Simulation summary

OH-terminated 4H-SiC(0001) (one OH per surface Si atom), band of the antisymmetric N-C stretch of CH3 bonded to N (mixed with the rock of CH3 bonded to N; 3 modes per cell) at the reacting site after the step O-H* + Hf(NMe2)4 → O-Hf(NMe2)3* + HNMe2, 1.0 nm² cell by rev-vdW-DF2 (remark: an idealized termination; the product may have lower forms) → harmonic wavenumber (intensity-weighted mean) 1137 cm-1
hydroxyl-terminated monoclinic HfO$_{2}$($\bar{1}$11) with 2.3 terminal and 2.3 bridged OH per nm², band of the bend of OH bonded to Hf and Zr (the higher in wavenumber of 2 such; one mode per cell) at the reacting site after the step O-H* + ZrCl4 → O-ZrCl3* + HCl, 1.3 nm² cell by DFT (PBEsol) (remark: such values missed their lab check in r2SCAN+rVV10; the product may have lower forms) → harmonic wavenumber 725 cm-1
α-cristobalite SiO2(101) with 4.9 single silanols per nm², band of the bend of OH bonded to Si (mixed with the Si-O stretch of OH bonded to Si; one mode per cell) at the reacting site before the step O-HfBr3* + H2S → O-HfBr2(SH)* + HBr (earlier: HfBr4 binds at O-H and loses Br as HBr), 1.6 nm² cell by HSE06-D3(BJ) (remark: such values missed their lab check in r2SCAN+rVV10) → harmonic wavenumber 908 cm-1
Rh(111) (clean), band of the antisymmetric In-C stretch of CH3 bonded to In (one mode per cell) at the reacting site after the step InMe3 → InMe2* + Me*, 1.0 nm² cell by r²SCAN+rVV10 (remark: such values missed their lab check in r2SCAN+rVV10; the product may have lower forms) → harmonic wavenumber 473 cm-1, harmonic wavenumber with D in place of H 435 cm-1